Q: What does r2SCAN give for B2 NiGa in Pm-3m, cubic?
A: The νH is 0.369.

Task: estimate the WC result for Na2ZnGe in Cmcm, orthorhombic (shear strain of +1.2% between the [010] and [100] directions).
Answer: calculated energy band gap 0.00 eV

Q: What does CHGNet 0.3.0 (machine-learned potential) give for α-W?
A: The GH is 53.59 GPa, the polycrystalline Young's modulus (Hill) is 150.6 GPa, the C11 is 321.3 GPa, the C12 is 235.7 GPa, the C44 is 62.30 GPa and the νH is 0.405.
Measurements on it find a shear modulus of 161 GPa (bcc), a Young's modulus of 400 GPa (bcc), a C11 of 501 GPa (bcc, single crystal, 298 K), a C12 of 198 GPa (bcc), a C44 of 151.4 GPa (single crystal) and a Poisson's ratio of 0.28 (bcc).

Task: estimate the r2SCAN result for TlAlCl4 in I4/mcm, tetragonal.
Answer: V/N 25.9 Å³ per atom